Simulation summary

LaPd4Ag2 (space group I4/mmm); DFT-r2SCAN; ħω_p (intraband, unscreened): 3.88 eV; lowest plasmon excitation energy: 8.74 eV; α_s (opaque sample): 43 %; luminous transmittance T_lum for a 10 nm thin film: 28 %; width of the energy range where the principal components of Re ε differ in sign: 0.00 eV; absorptive part ε_2 of the interband dielectric function averaged from 800 to 2500 nm: 34
Mg2PtCu (space group I-4m2); DFT-r2SCAN; ħω_p (intraband, unscreened): 7.18 eV; lowest principal unscreened plasma frequency: 6.92 eV; lowest plasmon excitation energy: 9.52 eV; negative of the ratio of the real to the imaginary part of the permittivity at 633 nm: 1.2; α_s (opaque sample): 30 %; luminous transmittance T_lum for a 10 nm thin film: 42 %
SrLaZn2 (space group P4/mmm); DFT-r2SCAN; ħω_p (intraband, unscreened): 4.04 eV; lowest principal unscreened plasma frequency: 2.64 eV; lowest plasmon excitation energy: 11.40 eV; negative of the ratio of the real to the imaginary part of the permittivity at 633 nm: 0.41; α_s (opaque sample): 37 %; luminous transmittance T_lum for a 10 nm thin film: 27 %
YHfPt₄Si₂ (space group Amm2, orthorhombic); DFT-r2SCAN; ħω_p (intraband, unscreened): 3.26 eV; lowest principal unscreened plasma frequency: 2.13 eV; lowest plasmon excitation energy: 18.02 eV; α_s (opaque sample): 52 %; luminous transmittance T_lum for a 10 nm thin film: 21 %; width of the energy range where the principal components of Re ε differ in sign: 0.00 eV
TaMoSb (space group P4/nmm, tetragonal); r2SCAN+rVV10; ħω_p (intraband, unscreened): 2.98 eV; lowest principal unscreened plasma frequency: 2.40 eV; lowest plasmon excitation energy: 20.42 eV; α_s (opaque sample): 44 %; luminous transmittance T_lum for a 10 nm thin film: 17 %; width of the energy range where the principal components of Re ε differ in sign: 0.00 eV
MgCoSn3 (space group C2/m); DFT-r2SCAN; ħω_p (intraband, unscreened): 3.05 eV; lowest principal unscreened plasma frequency: 2.67 eV; lowest plasmon excitation energy: 13.94 eV; α_s (opaque sample): 39 %; luminous transmittance T_lum for a 10 nm thin film: 13 %; width of the energy range where the principal components of Re ε differ in sign: 0.00 eV
MgFeRh₂ (space group Fm-3m, cubic); DFT-r2SCAN; ħω_p (intraband, unscreened): 4.91 eV; lowest plasmon excitation energy: 8.11 eV; α_s (opaque sample): 41 %; luminous transmittance T_lum for a 10 nm thin film: 15 %; absorptive part ε_2 of the interband dielectric function averaged from 800 to 2500 nm: 18
Ni2P (space group Fm-3m); DFT-r2SCAN; ħω_p (intraband, unscreened): 6.78 eV; lowest plasmon excitation energy: 21.47 eV; negative of the ratio of the real to the imaginary part of the permittivity at 633 nm: 0.40; α_s (opaque sample): 37 %; luminous transmittance T_lum for a 10 nm thin film: 42 %; absorptive part ε_2 of the interband dielectric function averaged from 800 to 2500 nm: 13
SrNiSi (space group Pnma, orthorhombic); DFT-r2SCAN; ħω_p (intraband, unscreened): 2.35 eV; lowest principal unscreened plasma frequency: 1.57 eV; lowest plasmon excitation energy: 3.78 eV; photon-energy span of the clear window above the plasmon: 0.00 eV; negative of the ratio of the real to the imaginary part of the permittivity at 633 nm: 0.10; α_s (opaque sample): 49 %
Pd2Pt3Al2 (space group C2/m); DFT-r2SCAN; ħω_p (intraband, unscreened): 4.92 eV; lowest principal unscreened plasma frequency: 4.59 eV; negative of the ratio of the real to the imaginary part of the permittivity at 633 nm: 0.25; α_s (opaque sample): 37 %; luminous transmittance T_lum for a 10 nm thin film: 24 %; width of the energy range where the principal components of Re ε differ in sign: 0.00 eV
InTi₃Se₆ (space group R-3, rhombohedral); r2SCAN+rVV10; ħω_p (intraband, unscreened): 2.18 eV; lowest principal unscreened plasma frequency: 0.81 eV; lowest plasmon excitation energy: 6.79 eV; α_s (opaque sample): 63 %; luminous transmittance T_lum for a 10 nm thin film: 58 %; width of the energy range where the principal components of Re ε differ in sign: 0.10 eV
HfZr (space group P-6m2, hexagonal); DFT-r2SCAN; ħω_p (intraband, unscreened): 3.94 eV; lowest principal unscreened plasma frequency: 3.80 eV; lowest plasmon excitation energy: 9.31 eV; α_s (opaque sample): 40 %; luminous transmittance T_lum for a 10 nm thin film: 15 %; width of the energy range where the principal components of Re ε differ in sign: 0.00 eV